{"compound": "monoclinic SnSSe", "space_group": "Cm, monoclinic", "system": "ordered, space group Cm, 42% unlike pairs", "method": "PBE+D3(BJ)", "theoretical density [g/cc]": 5.283, "mean nearest-neighbour distance [Å]": 2.635, "unit cell dimension a [Å]": 24.54, "unit-cell parameter b [Å]": 3.758, "c [Å]": 6.495, "β angle of the conventional unit cell [°]": 105.3}
{"compound": "trigonal Si₂SbAsTe₅", "space_group": "P3m1, trigonal", "system": "ordered, space group P3m1, 30% unlike pairs", "method": "rev-vdW-DF2", "theoretical density [g/cc]": 5.905, "mean nearest-neighbour distance [Å]": 2.883, "unit cell dimension a [Å]": 4.135, "c [Å]": 33.84}